{"compound": "near-interface Si dangling bond with three C back-bonds at Al2O3/4H-SiC(0001)", "system": "0.9 Å into the 4H-SiC from interface 1, the Si face, (0001), of 4H-SiC against Al2O3, total charge 0, reaction: Si• + H2 → Si-H + H", "method": "HISS", "remark": "one path at one site in one model; the end was held apart, and is no minimum; a doubtful saddle; no saddle lies above both ends; the same calculation in HSE06 missed its lab check", "reverse barrier [eV]": 0.00}
{"compound": "otherwise clean Si(001)-2×1, with one Ge atom just under the site", "system": "reaction SiH3* → SiH2* + H* (decomposition of an adsorbed fragment; the group's H moves to a surface Si atom that is three or more bonds from its site, and its Si atom bonds to a surface Si atom that is bonded to its site) at the two atoms of one dimer (Si-SiH3 and Si-H), 2.36 nm² cell", "method": "r²SCAN+rVV10", "remark": "this method missed its lab check on barriers; a bare dimer is flat rather than buckled in some state; a spin crossing wasn't calculated; a structure isn't fully relaxed; the product isn't quite the equation's", "ΔE‡_rev (referenced to an intermediate) [eV]": 0.41}
{"compound": "Ru(0001) with 1.0×10¹⁴ cm⁻² Cl adsorbed on the terrace", "system": "etch step *Ru + *Cl → RuCl(g) (the Ru is an adatom, and takes Cl from the terrace), A = 1.01 nm² per surface cell", "method": "rev-vdW-DF2//r²SCAN+rVV10", "remark": "not checked against measurements; a structure isn't fully relaxed; its electronic state is in doubt", "reverse barrier from the adsorbed products [eV]": 0.10}
{"compound": "normal O site near the interface of an amorphous Al2O3 film on amorphous InGaZnO4", "system": "3.8 Å into the amorphous InGaZnO4 from interface 1, total charge +1, reaction: O-H → H on another O, sought towards the channel's middle", "method": "HISS", "remark": "one path at one site in one model; not checked against measurements", "reverse barrier [eV]": 1.16}
{"compound": "DB_Si (Ge2O back-bond configuration) near the Si0.75Ge0.25(001)/SiO2/HfO2 interface (Si0.75Ge0.25 at the in-plane lattice constant of Si)", "system": "0.4 Å into the Si0.75Ge0.25 from interface 4, the lower (001) face of Si0.75Ge0.25 against SiO2, total charge 0, reaction: Si-H + HF → Si-F + H2", "method": "RPBE", "remark": "one path at one site in one model; the products have a lower arrangement; not checked against measurements", "reverse barrier [eV]": 2.25, "ΔE_rxn [eV]": -0.57}
{"compound": "near-interface N dangling bond back-bonded to two Si for Si3N4 on polar GaN faces", "system": "5.5 Å into the amorphous Si3N4 from interface 1, the Ga face, (0001), of GaN against Si3N4, total charge 0, reaction: N• + H2 → N-H + H", "method": "HISS", "remark": "one path at one site in one model; an end point may not be fully relaxed; more than one step, with one saddle converged; the path dips below its end; not checked against measurements", "reverse barrier [eV]": 1.16}
{"compound": "O-vacancy defect near the interface of an amorphous SiO2 film on amorphous InGaZnO4 (model #2)", "system": "5.4 Å into the amorphous SiO2 from interface 1, total charge 0, reaction: Si-Si + a free H atom → Si• + H-Si, or a bridge of H", "method": "HISS", "remark": "one path at one site in one model; a doubtful saddle; no saddle lies above both ends; not checked against measurements", "reverse barrier [eV]": 1.06}
{"compound": "regular near-interface Si–Si bond in SiO2/Si0.75Ge0.25(001) (Si0.75Ge0.25 pseudomorphic to Si)", "system": "1.6 Å into the Si0.75Ge0.25 from interface 1, total charge +1, reaction: Si-H-Si → Si-Si + H on a nearby anion", "method": "HSE06", "remark": "one path at one site in one model; the products have a lower arrangement; not checked against measurements", "reverse barrier [eV]": 0.89, "ΔE_rxn [eV]": 0.56}
{"compound": "a Si dangling bond (backed by three C) near the interface of nitrided SiO2 on the polar faces of 4H-SiC", "system": "0.7 Å into the 4H-SiC from interface 1, the Si face, (0001), of 4H-SiC against nitrided SiO2, total charge 0, reaction: Si• + HF → Si-F + H", "method": "HISS", "remark": "one path at one site in one model; the products have a lower arrangement; not checked against measurements", "reverse barrier [eV]": 1.19}
{"compound": "α-cristobalite SiO2(101) with 4.9 single Si-OH groups per nm²", "system": "reaction O-H* + SiMe3(NC4H8) → O-SiMe3* + pyrrolidine (first ligand exchange), lateral cell area of 1.63 nm²", "method": "ωB97M-V//r²SCAN+rVV10", "remark": "r2SCAN+rVV10 missed its lab check on barriers; a higher saddle may lie on the way; a lower path may exist; the by-product is still bonded", "reverse barrier from the adsorbed products [eV]": 0.01}
{"compound": "(111) surface of silicon with one H atop every top-layer Si atom", "system": "etch step Cl(g) → Cl (on the site's own Si), with none of the surface's bonds parted (the first reaction of Cl• near the Si-Si back bond of (*Si)3SiCl), A = 1.15 nm² per surface cell", "method": "r²SCAN+rVV10", "remark": "this method missed its lab check on barriers; a barrierless path may exist; another bond may react more easily; its electronic state is in doubt; semilocal DFT tends to lower or remove radicals' barriers; the etchant has already bound at the start; the saddle covers only part of the step; the saddle may be that of another motion", "reverse barrier [eV]": 0.17}
{"compound": "an O vacancy near the interface of amorphous HfO2 on amorphous In3GaZn2O8", "system": "0.8 Å into the amorphous HfO2 from interface 1, total charge +2, reaction: H in the O vacancy + H on a nearby anion → the vacancy + H2", "method": "HSE06", "remark": "one path at one site in one model; may include a change elsewhere in the stack; not checked against measurements", "reverse barrier [eV]": 0.95}